(11$\bar{2}$0) Al$_2$CrNb$_3$C$_2$ surface [P3m1, no. 156], 7.6 Å film by HSE06 → net magnetic moment 0.27 μB/atom
V5Te4 [I4/m] by BEEF-vdW (remark: doubtful) → density of states within about 0.4 eV of the Fermi level 0.770 states/eV per atom, spin polarisation near the Fermi level 34.14 %, largest spin moment on one atom 2.168 μB
(100) Ti$_2$CoGe$_2$ surface [P4/mbm, no. 127], 9.1 Å film by r²SCAN → calculated band gap 0.00 eV
In$_3$Cu$_2$Au$_3$Pd [P$\bar{6}$2m, no. 189], neutral boron interstitial defect (B$_\text{i}$), 27-atom cell, from the pure elements by HSE06 (remark: doubtful: it includes the strain energy of another functional's geometry) → formation energy 2.21 eV
Ga$_4$In$_2$As$_3$Sb$_3$ [P31m, no. 157], lead replacing indium (Pb$_\text{In}$), 1 in 6 by LDA (remark: doubtful) → net spin moment of the cell 0.292 μB, largest spin moment on one atom 0.051 μB
Mg2B [C2/m], (010) surface, 9.4 Å film by HSE06 → calculated band gap 0.00 eV
Pd3Au4 [Immm], (010) surface, 3.9 Å film by MS0 (remark: doubtful: it includes the strain energy of another functional's geometry) → surface energy 1.54 J/m2
(010) Ti$_2$V$_2$O$_7$ surface [C2/m, no. 12], 8.6 Å film by r²SCAN+D3(BJ)-ATM → density of states within about 0.2 eV of the Fermi level 0.388 states/eV per atom, spin polarisation near the Fermi level 100 %, largest spin moment on one atom 1.805 μB
RuMoNbC [P$\bar{6}$m2, no. 187] by PET-MAD-S 1.6 (machine-learned potential) → shear modulus (Hill average) 103.5 GPa, Young's modulus (Hill average) 274.0 GPa, elastic constant C11 430.1 GPa, elastic constant C12 135.1 GPa, elastic constant C13 183.9 GPa, elastic constant C33 483.6 GPa
BaCd2 [Imma], (110) surface, 8.8 Å film by r²SCAN → density of states within about 0.2 eV of the Fermi level 0.843 states/eV per atom
SnCdCu$_2$S$_2$Se$_2$ [C2, no. 5], bromine replacing selenium (Br$_\text{Se}$), 1 in 8 by HSE06 → substitution energy 0.75 eV
RhIr [R$\bar{3}$m, no. 166], neutral carbon interstitial defect (C$_\text{i}$), 32-atom cell by r²SCAN → density of states within about 0.4 eV of the Fermi level 1.100 states/eV per atom
Pb$_4$Li$_4$YGdCa$_2$ [C2/m, no. 12] by HSE06 → density of states within about 0.4 eV of the Fermi level 0.340 states/eV per atom, spin polarisation near the Fermi level -3.51 %, largest spin moment on one atom 7.184 μB, energy of mixing from CaYLi2Pb2 and CaGdLi2Pb2 in the P-3m1 structure -0.020 meV/atom
GaZnAg$_2$Ca$_4$ [R$\bar{3}$m, no. 166] by MACE-MPA-0 (machine-learned potential) → bulk modulus 33 GPa
wurtz-stannite CdAg$_2$GeS$_4$, tungsten replacing silver (W$_\text{Ag}$), 1 in 8 by TM (remark: doubtful: it includes the strain energy of another functional's geometry) → substitution energy 3.09 eV
CrV$_5$ [Cmmm, no. 65], manganese replacing vanadium (Mn$_\text{V}$) (site 2 of 3), 5% Mn by r²SCAN → density of states within about 0.4 eV of the Fermi level 1.234 states/eV per atom